1. t-hafnium(IV) oxide: HSE06 length of lattice vector a 3.556 Å, c 5.152 Å
2. A15 Cr3Ge, Au replacing Cr (Au_Cr), site fraction 1/24: r2SCAN length of lattice vector a 4.580 Å, average distance from the dopant site to its 14 nearest neighbors 2.724 Å, atomic volume change ΔΩ/Ω0 2.229 %
3. tetragonal YRhBi2 (space group #129): r2SCAN length of lattice vector a 4.562 Å, c 9.492 Å, theoretical density 10.25 g/cc, mean nearest-neighbor separation 2.970 Å, shortest nearest-neighbor distance 2.759 Å
4. monoclinic WMo3P6As2 (space group #8): r2SCAN length of lattice vector a 11.36 Å, b lattice parameter 3.188 Å, c 10.14 Å, theoretical density 7.299 g/cc, mean nearest-neighbor separation 2.308 Å, angle β between the conventional lattice vectors a and c 90.80 deg
5. infinite-layer CaCuO2, Mg replacing Cu (Mg_Cu), doped with 12.5% magnesium: r2SCAN length of lattice vector a 3.848 Å, c 3.161 Å, average distance from the dopant site to its 4 nearest neighbors 1.967 Å, atomic volume change ΔΩ/Ω0 0.705 %
6. triclinic P2S7 (space group #2), Cl replacing S (Cl_S) (site 3 of 7), site fraction 1/28: HSE06+D3 length of lattice vector a 6.329 Å, b lattice parameter 6.517 Å, c 11.57 Å, average distance from the dopant site to its 2 nearest neighbors 2.624 Å, atomic volume change ΔΩ/Ω0 3.206 %
7. Sc3InAl3N7 (space group Cm), Pb substituting for Sc (site 3 of 3), 1 in 9: r2SCAN (remark: doubtful: the cells may differ in a second way, such as a distortion that only some of them made, so their differences needn't come from the stated change) length of lattice vector a 9.592 Å, b lattice parameter 4.553 Å, c 6.878 Å, average distance from the dopant site to its 6 nearest neighbors 2.393 Å, atomic volume change ΔΩ/Ω0 3.246 %
8. MgNi2O4 (space group I41/amd): r2SCAN length of lattice vector a 5.605 Å, c 8.818 Å